Computed values

1. Ga3PtY2 (Fmmm): r²SCAN minimum Ga–Ga interatomic distance 2.51 Å, Pt–Ga nearest-neighbor distance 2.53 Å, Y–Pt nearest-neighbor distance 3.07 Å